Si (Fd-3m), Be on Si's site at the perfect 60° dislocation, Burgers vector 1/2⟨110⟩, line along ⟨110⟩, glide plane (111), core structure: glide set, with a 5/7 ring and its core atoms paired along the line, one defect per 15.4 Å of line by HSE06 on r2SCAN geometries (remark: the same calculation in r2SCAN missed its lab check) → binding energy to the dislocation (positive = attractive) at a Fermi level 0.23 eV above the VBM 1.50 eV, binding energy to the dislocation (positive = attractive) at a Fermi level 0.73 eV above the VBM 0.67 eV
the reaction Al(CH3)2Cl* → Al(CH3)Cl* + CH3* on Al-terminated RuAl(100) precovered with 3.1 (Cp) per nm², 1.61 nm² cell by harmonic transition-state theory on rev-vdW-DF2 (remark: this method missed its lab check on clean surfaces' barriers; the saddle has no imaginary mode on a rigid slab; any barrier to entering the layer is left out; may be too fast, as any rise to the separated fragments isn't counted) → log₁₀ of the reaction probability per gas-surface collision at 300 °C, without blocking by the layer -9.6